Simulation summary

formula, space group, case, method, remark, result, lab value
tetragonal Ru4Ir, I4/mmm, -, DFT (PBEsol), -, computed band gap 0.0 eV, -
tetragonal ordered SrHf0.5Zr0.5O3, I4/m, biaxially strained by +1.6% in the (001) plane, hybrid DFT (HSE06), -, computed band gap 5.4 eV, -
rhombohedral ordered Ta0.5Nb0.5C, R-3m, biaxially strained by +1.5% in the (0001) plane, DFT (PBEsol), -, computed band gap 0.0 eV, -
hexagonal manganese antimonide (MnSb), P63/mmc, -, DFT (PBE), doubtful, mean carrier speed at the Fermi energy 4.353 10⁵ m/s, -
RuSi, F-43m, -, DFT (r2SCAN), -, E − E(P213) 919.8 meV per atom, -
hafnium disulphide (HfS2), -, "atomically thin sheet, in the unit cell of TaS2", DFT (PBE), -, IP 5.7 eV, -
monoclinic ordered Hf0.5Ti0.5PtS4, C2/m, -, PET-MAD-S 1.6 (machine-learned potential), without LO-TO splitting, highest-frequency Γ mode without LO–TO splitting 343 cm-1, -
15R-ZnS, R3m, +6.75% shear strain between [11-20] and [1-100], mBJ, -, harmonic mean of the directional hole effective masses 0.642 m0, unstrained ZnS (phase not stated): hole mass 0.59 m_e